Sr<sub>7</sub>H<sub>12</sub>Br<sub>2</sub> (P-6, No. 174), neutral vacant Br site (23-fold site), 63-atom supercell | DD-r²SCANH | calculated largest E<sub>g</sub> near the Fermi energy: 2.897 eV | calculated highest occupied to lowest unoccupied eigenvalue gap: 1.935 eV | total spin magnetic moment of the cell: 1 μB | highest spin magnetic moment among all atomic sites: 0.012 μB
Mg2TaAlB8 (P6/mmm), neutral Mg-on-Al antisite, 48-atom cell, from the pure elements | MACE-MPA-0 (machine-learned potential) | energy of formation: 0.08 eV
Mo<sub>2</sub>Nb<sub>2</sub>S<sub>5</sub>Se<sub>3</sub> (P1, No. 1) | rMS-RPBEl | mean density of states in a window of roughly ±0.4 eV centred on E<sub>F</sub>: 0.545 states/eV per atom
tantalum niobium silicide TaNb<sub>4</sub>Si<sub>3</sub> (C2/c, No. 15), substitutional Ga impurity at the Si site (next to 8 Nb and 2 Si), 1 out of 12 | DFT-r2SCAN | substitution energy E<sub>sub</sub>: 0.80 eV
AlB2-type TiB<sub>2</sub>, substitutional Ca impurity at the Ti site, 1 out of 8 | MS0 | mean density of states in a window of roughly ±0.4 eV centred on E<sub>F</sub>: 0.168 states/eV per atom
Ca-In compound Ca<sub>2</sub>In<sub>3</sub> (Fdd2, No. 43), (100) face, 8.1 Å thin film | MS-PBEl | mean density of states in a window of roughly ±0.2 eV centred on E<sub>F</sub>: 0.574 states/eV per atom
hafnium arsenide Hf<sub>2</sub>As (P31m, No. 157) | DFT-HSE06 | mean density of states in a window of roughly ±0.4 eV centred on E<sub>F</sub>: 0.593 states/eV per atom
Ga<sub>5</sub>In<sub>3</sub>Se<sub>6</sub>S<sub>2</sub> (Pm, No. 6) | r²SCAN+D3(BJ) | a-axis length: 6.626 Å | unit cell dimension b: 3.814 Å | unit-cell edge length c: 16.26 Å